DFT results

ωB97M-V/SMD//B3LYP-D4 with no outer waters gives aqueous [Ag(SO4)(H2O)3]⁻ (distorted tetrahedral, singlet, ligand bound by 1 sulfuryl O; ligand, in any protonation state: sulfate) (remark: a structure keeps a stray imaginary mode) a Wiberg bond order from Ag to the ligand's sulfuryl O of 0.13, a smallest Wiberg bond order among the Ag–OH2 bonds of 0.08 and an Ag–H₂O Wiberg bond order (highest value) of 0.13.